Computed values

Ba₂PdAu₆Si (R3̄m), neutral Pd_Au, simulation box of 30 atoms by r2SCAN+D3(BJ)-ATM => electronic density of states near the Fermi level (within about 0.4 eV) 0.351 states/eV per atom